Simulation summary

Al2InN3 (Imm2), neutral N monovacancy (next to 2 Al), supercell of 54 atoms by r2SCAN meta-GGA -> total magnetic moment per cell 1 Bohr magnetons, maximum spin magnetic moment on a single atom 0.048 Bohr magnetons
Al2InNP2 (Imm2), In-site Cd, 1 of 5 replaced by DFT (PBEsol) (remark: doubtful) -> total magnetic moment per cell 0.160 Bohr magnetons, maximum spin magnetic moment on a single atom 0.011 Bohr magnetons